[DFT-LDA] Mn2Mo2Cr3Ru (#47) (remark: doubtful: it includes the strain energy of another functional's geometry): ΔEf = 0.16 eV per atom
[MN15-L] 3R-niobium(IV) sulfide, at p = 4 GPa: density of states within about 0.2 eV of the Fermi energy = 0.897 states/eV per atom, average vF = 2.379 10⁵ m/s
[vdW-DF2] Sr2Sc2O5 (#123): hole eff. mass (directional harmonic avg.) = 1.220 m_e
[PET-OMat-S (machine-learned potential)] Pt2CuAl4 (#139): minimum optical phonon frequency ω_min at the Γ point (imaginary modes negative) = 48.85 cm^-1
[DFT (PBEsol)] beta1-trinickel silicide: volume per atom = 10.4 Å^3/atom
[r2SCAN meta-GGA] Sr9Te2SeC9 (#189), using the Ca9Te2SeC9 cell parameters: average distance from each atom to its closest neighbor = 2.142 Å, average distance from the Sr site to the atoms in its nearest-neighbour shell = 2.835 Å
[DFT (PBEsol)] Eu2Pt (#225): ρ_calc = 9.730 g/cm³, average distance from each atom to its closest neighbor = 3.024 Å, a = 6.984 Å, average Eu-site bond length (3 nearest neighbors) = 3.024 Å
[r2SCAN meta-GGA] U2CoPtGe (#26): density of states within about 0.2 eV of the Fermi energy = 0.978 states/eV per atom, spin polarization ratio near the Fermi energy = 26.33 %, largest on-site spin moment = 1.799 μB
[LAK] Mg2ScNbO6 (#225): ΔEf = -2.57 eV per atom
[BEEF-vdW] MgHfNi4 (#216) (remark: without LO-TO splitting): highest optical phonon frequency at Γ = 348 cm^-1
[RS-DDH] LiBrF6 (#166): calculated minimum direct band gap = 6.866 eV
[HSE06 hybrid DFT] tetragonal bismuth iron oxide, ε = +3% along [100], all other strain components zero: largest on-site spin moment = 4.090 μB [measured: unstrained BiFeO3 (R3c): ordered moment 3.8 μB (for Fe, approximate)]
[r2SCAN meta-GGA] TaRh5 (#65), (010) in-plane biaxial strain of +0.5%: density of states within about 0.2 eV of the Fermi energy = 0.746 states/eV per atom, ΔE vs. the undeformed cell = 0.962 meV/atom, mean in-plane normal stress in the tension-positive convention = 2.120 GPa
[r2SCAN meta-GGA] Ag6SO6 (#148): calculated minimum direct band gap = 0.710 eV
[mBEEF] cesium sodium scandium chloride double perovskite (#225), (001) in-plane biaxial strain of -1%: calculated minimum direct band gap = 4.508 eV
[MN15] La3NbO7 (#63): calculated minimum direct band gap = 6.415 eV